DFT results

| crystal | symmetry | case | theory | remark | result |
|---|---|---|---|---|---|
| HfN6Y4Zr | C2/m, monoclinic | under biaxial strain of -1.2% in the (001) plane | r²SCAN | - | lowest ω_opt(Γ) (< 0 if imaginary) 126.7 cm⁻¹ |
| VReP2 | P-3m1 | - | HSEsol | - | density of states within about 0.2 eV of the Fermi energy 0.376 states/eV per atom; ⟨v_F⟩ 5.705 10⁵ m/s |
| CsLuSSe | R3m, rhombohedral | - | MS-B86bl | - | calculated minimum direct energy gap 2.876 eV |
| AsO6SbSc2 | R3m, rhombohedral | under biaxial strain of -1.6% in the (10-10) plane | HSE06 | - | lowest ω_opt(Γ) (< 0 if imaginary) 71.84 cm⁻¹ |
| NiPdAu2In8 | I4/mmm | on the lattice of NiPdAu2Sn8 | GGA-PBEsol | - | calculated electronic band gap 0.00 eV |
| Al3Ge2PdY3 | P-62m, hexagonal | - | r²SCAN | - | density of states within about 0.2 eV of the Fermi energy 0.415 states/eV per atom |
| PtTa5 | Cmmm, orthorhombic | - | GGA-PBEsol | - | lowest ω_opt(Γ) (< 0 if imaginary) 84.33 cm⁻¹ |
| MgSn2Y | I4/mmm, tetragonal | - | r²SCAN | - | ρλ perpendicular to the c-axis 13.51 10⁻¹⁶ Ω m²; ρλ along the c-axis 13.08 10⁻¹⁶ Ω m² |
| Mg2HfTiN4 | P2/m | - | GGA-PBEsol | - | bulk modulus K 201 GPa |
| CTaTi3 | Pm-3m, cubic | - | HISS | - | lowest ω_opt(Γ) (< 0 if imaginary) 81.69 cm⁻¹ |
| NaAcSbH | P-6m2 | +2% uniaxial strain along [0001], other dimensions held | HSE06 | - | average nearest-neighbor distance 2.578 angstrom; shortest bond length from Sb to its first coordination sphere 2.797 angstrom; longest Sb–neighbour distance in the first coordination sphere 2.797 angstrom |
| CuLa2 | Pnnm, orthorhombic | - | HSE06 | doubtful: it relaxed to a cell whose proportions differ from the given one's by over 8% | calculated electronic band gap 0.00 eV |
| Cd4MgSe4Te | Imm2 | - | HSE06 | - | lowest ω_opt(Γ) (< 0 if imaginary) 33.74 cm⁻¹ |
| Ta5Fe | P4/mmm | +2.4% biaxial strain in the (100) plane | r2SCAN+rVV10 | - | volume 17.1 Å³/atom |
| AgAsGa2Te2 | I-4m2, tetragonal | - | PET-MAD-S 1.6 (machine-learned potential) | - | lowest ω_opt(Γ) (< 0 if imaginary) 37.17 cm⁻¹ |
| Li2CrOF5 | Cm | - | r²SCAN | - | ΔE_f -2.76 eV per atom |
| Ac4BrClN2O2 | Cm, monoclinic | - | SG4 | - | average electron effective mass 0.31 mₑ |
| ScSb2 | I4/mcm | - | MS-B86bl | - | calculated electronic band gap 0.00 eV |
| AgSeTeY | Cmm2, orthorhombic | - | PET-MAD-S 1.6 (machine-learned potential) | - | Voigt–Reuss–Hill shear modulus 23.42 GPa; Young's modulus E in the Hill approximation 60.50 GPa; max. Γ phonon freq. (computed cell) 187.4 cm⁻¹; YAgSe2–YAgTe2 mixing energy (P-421m endmembers as reference) 12.30 meV atom⁻¹; VRH Poisson's ratio 0.292; longitudinal acoustic velocity (polycrystalline average) 3.585 km/s |
| C5Ti4 | I4/m, tetragonal | using the Ti4O5 cell parameters | GGA-PBEsol | without LO-TO splitting | highest-frequency Γ mode without LO–TO splitting 708 cm⁻¹ |
| AuPt5 | P4/mmm, tetragonal | at 10 GPa | r²SCAN | - | lowest ω_opt(Γ) (< 0 if imaginary) 50.49 cm⁻¹ |
| AlCu2ScSe4 | I-42m, tetragonal | under biaxial strain of +0.5% in the (001) plane | r²SCAN | - | strain energy E_s 0.257 meV atom⁻¹; mean in-plane stress σ_∥ (positive = tensile) 0.360 GPa |
| BeHgTe4Zn2 | I-4, tetragonal | - | mTASK | doubtful | average electron effective mass 0.21 mₑ |
| MgTiAuCu | F-43m | - | EAM (force field) | - | Voigt–Reuss–Hill shear modulus 22.38 GPa; Young's modulus E in the Hill approximation 63.25 GPa; second-order elastic constant C11 129.3 GPa; second-order elastic constant C12 117.0 GPa; second-order elastic constant C44 48.89 GPa; VRH Poisson's ratio 0.413 |